We ran r2SCAN-D4/SMD//B3LYP-D4 on the Ti–O bond-breaking reaction between OH⁻ and Ti(OH)₃-OSi(OH)₃ (titanium silicate in the cluster approximation) under aqueous conditions (hydrolysis in 1 M etchant with 3 extra explicit solvent waters) (remark: this method missed its lab check; the vibrations don't confirm a saddle; includes the metal's uptake of water; the metal may hold too few waters; forms with a further bridge, which can be much lower, were left out) and found that its activation free energy ΔG‡ for breaking the Ti-O bond at 25 °C (referenced to infinitely separated reactants) is -18.2 kJ mol⁻¹. We ran r2SCAN-D4/SMD//B3LYP-D4 on the aqueous cleavage of the Sn-O bond of Sn(CH3)(OH)2-OSn(OH)2CH3 (a cluster model of a tin-oxo resist) by water (helped by NH3) (3 further explicit waters, etchant at 1 mol/L, hydrolysis) (remark: this method missed its lab check; no saddle was found, so a constrained structure stands in for it; includes the metal's uptake of water; the metal may hold too few waters; forms with a further bridge, which can be much lower, were left out) and found that its activation free energy ΔG‡ for breaking the Sn-O bond at 25 °C (referenced to infinitely separated reactants) is -5.6 kJ mol⁻¹. We ran ωB97M-V/SMD//B3LYP-D4 on Nb–N bond breaking by acid (H₃O⁺) hydrolysis at an oxidized niobium nitride surface in water (cluster model: NbO(OH)₂-NHNbO(OH)₂) (hydrolysis in 1 M etchant with 3 extra explicit solvent waters) (remark: this method missed its lab check; no saddle was found, so a constrained structure stands in for it; includes the metal's uptake of water; the metal may hold too few waters; forms with a further bridge, which can be much lower, were left out) and found that its activation free energy ΔG‡ for breaking the Nb-N bond at 25 °C (referenced to infinitely separated reactants) is -33.3 kJ mol⁻¹. When the oxidation of the Ge–H bond in the SiGe cluster model GeH₂(SiH₃)–H by H₂O₂ in aqueous solution (extra explicit H2O: 3, etchant: 1 mol/L, mechanism: one-step oxidation) is calculated with ωB97M-V/C-PCM//B3LYP-D4 (remark: this method missed its lab check; probably too high, as this functional overestimates saddles with a long O-O bond), the G(TS) − G(separated reactants) at 25 °C for the step that forms Ge–O and H–O, breaks Ge–H and O–O and transfers 4 H is 175.1 kJ mol⁻¹. When the aqueous cleavage of the Si-Br bond of Si(SiH3)3-Br (a cluster model of silicon after a halogen's etch) by water (helped by NH3) (3 further explicit waters, etchant at 1 mol/L, direct path with no adduct) is calculated with LC-ωPBE-D3(BJ)/SMD//B3LYP-D4 (remark: this method missed its lab check; no saddle was found, so a constrained structure stands in for it), the ΔGTS vs. isolated reactants (Si–O formation + Si–Br scission + H transfer, T = 25 °C) is 30.8 kJ mol⁻¹. When Ti–O bond cleavage in Ti(OH)₃-OTi(OH)₃ (a cluster model of TiO₂) by aqueous NH₂OH attacking through its O atom (3 additional explicit water molecules, 1 M etchant, direct pathway without adduct formation) is calculated with r2SCAN-D4/SMD//B3LYP-D4 (remark: this method missed its lab check; in ωB97M-V/SMD it lies below a neighboring minimum, so is no barrier from that side; includes the metal's uptake of water; the metal may hold too few waters; forms with a further bridge, which can be much lower, were left out), the Gibbs energy of the transition state relative to the separated reactants (Ti-O forms and Ti-O breaks, 25 °C) is 17.9 kJ/mol. We ran r2SCAN-D4/SMD//B3LYP-D4 on the oxidation in water of the germanium–hydrogen bond of GeH(GeH₃)₂-H, a cluster representing germanium, by H₂O₂ (no further explicit waters, etchant at 1 mol/L, one-step oxidation) (remark: this method missed its lab check; a closed shell was kept, though an open one is lower) and found that its Gibbs energy of the transition state relative to the separated reactants (Ge-O forms, H-O forms, Ge-H breaks, O-O breaks and H transfer, 25 °C) is 85.5 kJ/mol. We ran r2SCAN-D4/SMD//B3LYP-D4 on the aqueous cleavage of the Y-O bond of YCl2(H2O)-OY(OH)2(H2O) (a cluster model of Y2O3) by OH⁻ (3 further explicit waters, etchant at 1 mol/L, hydrolysis) (remark: this method missed its lab check; in ωB97M-V/SMD it lies below a neighboring minimum, so is no barrier from that side; includes the metal's uptake of water; the metal may hold too few waters; forms with a further bridge, which can be much lower, were left out) and found that its activation free energy ΔG‡ for breaking the Y-O bond at 25 °C (referenced to infinitely separated reactants) is -45.0 kJ mol⁻¹. When peracetic acid-mediated oxidation of the Ge–H bond of Ge(SiH₃)₂(OH)-H (a molecular model of SiGe) in water (extra explicit H2O: 3, etchant: 1 mol/L, mechanism: one-step oxidation) is calculated with ωB97M-V/C-PCM//B3LYP-D4 (remark: this method missed its lab check; probably too high, as this functional overestimates saddles with a long O-O bond), the G(TS) − G(separated reactants) at 25 °C for the step that forms Ge–O and H–O, breaks Ge–H and O–O and transfers 2 H is 132.0 kJ mol⁻¹. When the aqueous cleavage of the Sn-O bond of Sn(OH)3-OSi(OH)3 (a cluster model of a silicate of Sn) by water (microsolvated by 3 additional waters, hydrolysis in pure water) is calculated with PBE0-D3(BJ)/SMD//B3LYP-D4 (remark: this method missed its lab check; no saddle was found, so a constrained structure stands in for it; includes the metal's uptake of water; the metal may hold too few waters; forms with a further bridge, which can be much lower, were left out), the activation free energy ΔG‡ for breaking the Sn-O bond at 25 °C (referenced to infinitely separated reactants) is 1.2 kJ mol⁻¹. When the oxidative attack of Br₂ on the Si–Si bond of Si(OH)₃–SiH₃ (a cluster representing silicon) in water (extra explicit H2O: 3, etchant: 1 mol/L, mechanism: one-step oxidation) is calculated with LC-ωPBE-D3(BJ)/SMD//B3LYP-D4 (remark: this method missed its lab check), the Gibbs energy of the transition state relative to the separated reactants (2 Si-Br bonds form, Si-Si breaks and Br-Br breaks, 25 °C) is 94.7 kJ/mol and the free energy of the product complex with respect to the isolated reactants at 25 °C is -337.0 kJ mol⁻¹. When the aqueous cleavage of the Sn-O bond of Sn(CH3)(OH)2-OSn(OH)2CH3 (a cluster model of a tin-oxo resist) by acid hydrolysis with H3O⁺ (3 further explicit waters, etchant at 1 mol/L, hydrolysis) is calculated with ωB97M-V/SMD//B3LYP-D4 (remark: this method missed its lab check; no saddle was found, so a constrained structure stands in for it; includes the metal's uptake of water; the metal may hold too few waters; forms with a further bridge, which can be much lower, were left out), the activation free energy ΔG‡ for breaking the Sn-O bond at 25 °C (referenced to infinitely separated reactants) is -11.6 kJ mol⁻¹.